DFT results

* a vacancy of N at the 180° domain wall on (10-10) in wurtzite AlN, the zigzag inversion boundary IDB*, charge +1, one defect per 93 Å² of wall, wall moving held flat: r2SCAN+rVV10 (remark: not checked against measurements; uncorrected for its images' field, which can attract the wall) activation energy of the single wall step that crosses the defect, taken in the easier direction 2.672 eV, domain-wall step barrier through the defect, harder direction 2.928 eV, overall activation energy for the domain wall to cross the defect, easier direction 3.345 eV, overall energy barrier for the domain wall to pass the defect, harder direction 3.359 eV